At the r2SCAN level, an O atom (bonded to 1 In and 2 Ga; 3.45 Å from the defect) at an O vacancy (charge 0; the missing O was bonded to 1 In, 1 Ga and 2 Zn; nearest metals Ga at 1.7 Å, In at 1.8 Å, Zn at 2.5 Å, Zn at 2.6 Å and Ga at 3.4 Å) in amorphous InGaZnO4 quenched at 270 K/ps (remark: not checked against measurements; a learned potential made the glass; with the core hole its sign may differ) shows an initial-state ΔBE(O 1s) vs. the O mean in the defect-free film of 0.08 eV and an initial-state oxygen 1s core-electron binding energy minus that of the same atom without the defect of -0.21 eV.